Simulation summary

| compound | symmetry | case | functional | surface energy [J m-2] |
|---|---|---|---|---|
| Sc5Pt4Ga | P4/mmm | (110) surface, 9.3 Å film | DFT-PBEsol | 1.32 |